Simulation summary

According to r2SCAN+U, monoclinic Fe₉Co₃O₁₆ (P2, no. 3) has a crystal density of 5.22 g/cm³ and a signed distance to the hull of all other phases (positive above) of -1 meV atom⁻¹.